Computed values

r2SCAN meta-GGA run on Ho2Ir2Zn [Immm, no. 71] finished: density = 13.23 g/cm³, energy above competing phases = -40 meV/atom, states at Fermi level = 0.45 per eV per atom
r2SCAN meta-GGA run on Ga2GeTe [I-42d, no. 122] finished: density = 5.32 g/cm³, energy above competing phases = -19 meV/atom, cohesive energy = 3.20 eV/atom
r2SCAN+rVV10 run on ordered Hg0.25Zn0.75Te [Pmn21, no. 31] finished: density = 6.36 g/cm³, energy above competing phases = 9 meV/atom, cohesive energy = 2.41 eV/atom
r2SCAN meta-GGA run on ThRu [Cmcm] finished: density = 12.40 g/cm³, energy above competing phases = -113 meV/atom, cohesive energy = 6.66 eV/atom, states at Fermi level = 0.60 per eV per atom
vdW-DF3-opt2 run on 1T-silicon ditelluride finished: density = 5.74 g/cm³, energy above competing phases = 68 meV/atom, states at Fermi level = 0.56 per eV per atom [measured: SiTe2 (phase not stated): density = 4.39 g/cm³]
r2SCAN meta-GGA run on BiNiSe [P213, no. 198] finished: density = 9.57 g/cm³, energy above competing phases = 14 meV/atom, cohesive energy = 3.40 eV/atom, states at Fermi level = 0.46 per eV per atom
r2SCAN meta-GGA run on V3Fe3C [Fd-3m] finished: density = 6.90 g/cm³, energy above competing phases = 98 meV/atom, cohesive energy = 5.30 eV/atom, states at Fermi level = 0.72 per eV per atom
r2SCAN meta-GGA run on Y5Hg4Tl [P4/mmm, no. 123] finished: density = 9.36 g/cm³, energy above competing phases = 3 meV/atom, cohesive energy = 3.02 eV/atom, states at Fermi level = 0.72 per eV per atom